With HSE12s, we obtain for an As substitutional on Se (AsSe) in NpOSe (space group P4/nmm, no. 129) (1 in 8) a net spin magnetic moment per cell of 23.39 Bohr magnetons and a maximum local spin moment of 2.927 Bohr magnetons.

With DD-r²SCANH, we obtain for a Mg substitutional on Zn (MgZn) in LN-type ZnTiO3 (1 in 8) a theoretical largest Eg near the Fermi energy of 5.006 eV and a theoretical HOMO-LUMO energy gap ΔEHL of 5.006 eV. As measured, undoped ZnTiO3 (R-3) has a band gap of 3.06 eV.

Calculations on ordered Ba0.5Ca0.5Te (space group P4/mmm, no. 123) with r²SCAN yield an atomic volume of 39 A^3/atom.

With r²SCAN, we obtain for an Y substitutional on vanadium (Y_V) in CV2 (space group P-3m1, no. 164) (1 in 18) a unit-cell parameter a of 2.917 Å, a c of 4.566 Å, a doped-site bond distance d_avg, averaged over the 3 nearest neighbours of 2.278 Å and a relative change in volume per atom of 4.301 %.

With PBEsol, we obtain for a Ni substitutional on Au (NiAu) (site 3 of 4) in Au9CuIn2 (space group P4/mmm, no. 123) (1 in 18) a DOS within ~0.4 eV of EF of 0.354 states/eV per atom.

With HSE06, we obtain for MgTl2SiSe4(100) surface (space group I-42m, no. 121) (4.0 Å film) a conduction band minimum below the vacuum level of 4.7 eV.

With LDA+U, we obtain for LaYNi2O5 (space group Pm, no. 6) an atomic volume of 12 A^3/atom.

Calculations on Sc2SnO2 (space group I4/mmm, no. 139) with MACE-MPA-0 (machine-learned potential) yield a GH of 31.48 GPa, a Young's modulus E in the Hill approximation of 81.26 GPa, an elastic stiffness coefficient c11 of 134.1 GPa, an elastic stiffness coefficient c12 of 43.65 GPa, an elastic stiffness coefficient c13 of 31.95 GPa and an elastic stiffness coefficient c33 of 105.6 GPa.